{"formula": "LaSeO3F(0 0 1)", "sg": "P21/m", "case": "6.7 Å thick", "xc": "r²SCAN+D3(BJ)-ATM", "electron affinity [eV]": 1.38}
{"formula": "CsPO2H2(0 0 1)", "sg": "Pnma", "case": "11.9 Å thick", "xc": "v2-sregTM", "electron affinity [eV]": 0.54}
{"formula": "scheelite-type barium tungstate(0 0 1)", "case": "6.3 Å thick", "xc": "r²SCAN", "electron affinity [eV]": 1.99}
{"formula": "DyVO4", "sg": "I41/amd", "case": "(110) surface, 5.0 Å film", "xc": "r²SCAN", "electron affinity [eV]": 5.29}
{"formula": "Al2CS(1 1 0)", "sg": "I-42d", "case": "5.3 Å thick", "xc": "PBEsol", "electron affinity [eV]": 4.28}
{"formula": "beta-arsenic telluride", "sg": "R-3m", "case": "2D sheet, 2-layer", "xc": "LDA", "electron affinity [eV]": 4.54}
{"formula": "Ba3In2Bi4", "case": "film with its surfaces parallel to the (010) planes, slab thickness of about 7 Å, surface indexed in the ordered cell", "xc": "HSE06", "remark": "doubtful: this k-mesh is coarse for a metal", "electron affinity [eV]": 3.05}
{"formula": "Ca2CuFeO3S(1 0 0)", "sg": "P4/nmm", "case": "9.4 Å thick", "xc": "HSE06", "remark": "doubtful", "electron affinity [eV]": 2.79}
{"formula": "MgTiN2(11-20)", "sg": "R-3m", "case": "10.5 Å thick", "xc": "HSE06", "electron affinity [eV]": 2.94}
{"formula": "TeSe2", "case": "neutral selenium vacancy (V_Se) in a sheet, 36 atoms/cell", "xc": "SG4", "remark": "doubtful: the cells may differ in a second way, such as a distortion that only some of them made, so their differences needn't come from the stated change", "electron affinity [eV]": 4.47}
{"formula": "CaZnSbH(11-20)", "sg": "R-3m", "case": "4.3 Å thick", "xc": "optB88-vdW", "electron affinity [eV]": 2.79}
{"formula": "ScTeI", "sg": "P3m1", "case": "sheet, 1 layer", "xc": "r²SCAN-L", "remark": "doubtful", "electron affinity [eV]": 3.59}
{"formula": "AcCN2F(0 1 0)", "sg": "P21/m", "case": "8.2 Å thick", "xc": "r²SCAN", "electron affinity [eV]": 0.88}
{"formula": "BaCF(0 1 0)", "sg": "C2/m", "case": "10.8 Å thick", "xc": "r²SCAN", "remark": "doubtful: the cell isn't fully relaxed", "electron affinity [eV]": 0.87}
{"formula": "CdHg4S2Se3(1 0 0)", "sg": "I-4m2", "case": "6.4 Å thick", "xc": "LDA", "electron affinity [eV]": 4.63}
{"formula": "YScCTe(11-20)", "sg": "P63mc", "case": "9.2 Å thick", "xc": "r²SCAN", "electron affinity [eV]": 3.86}
{"formula": "Pb5HgTe6(0 1 0)", "sg": "C2/m", "case": "6.8 Å thick", "xc": "HSE06", "electron affinity [eV]": 4.25}
{"formula": "K2CaSn2S4", "sg": "C2/m", "case": "(100) surface, 6.5 Å film", "xc": "PBEsol", "electron affinity [eV]": 2.57}
{"formula": "Rb2AgRhCl6(10-10)", "sg": "P-3m1", "case": "12.0 Å thick", "xc": "r²SCAN", "electron affinity [eV]": 3.52}
{"formula": "AlBiS2(1 1 0)", "sg": "P2/c", "case": "9.6 Å thick", "xc": "r²SCAN+SOC", "electron affinity [eV]": 4.83}
{"formula": "NaAlP2Se6", "sg": "C2", "case": "2D sheet, 3-layer", "xc": "LDA", "electron affinity [eV]": 4.33}
{"formula": "BaPdS2", "sg": "Cmcm", "case": "(110) surface, 17.0 Å film", "xc": "r²SCAN+rVV10", "electron affinity [eV]": 2.91}
{"formula": "SrZn2P2(11-20)", "sg": "P-3m1", "case": "8.1 Å thick", "xc": "optB86b-vdW", "electron affinity [eV]": 2.97}
{"formula": "aluminum selenide(1 1 0)", "sg": "Imm2", "case": "10.9 Å thick", "xc": "TASK", "electron affinity [eV]": 3.39}